Q: What does PET-OMat-S+D3(BJ) (machine-learned potential) give for trigonal CaMg2As2 (space group P-3m1, #164)?
A: The lowest optical phonon at the zone centre (negative if imaginary) is 112.8 cm⁻¹.